Computed values

Compound	Symmetry	Method	Energy of mixing from SrIn2SnO6 and SrAl2SnO6 in the R3 structure [meV/atom]
SnInAlSrO6	R3	RPA@r²SCAN	3.066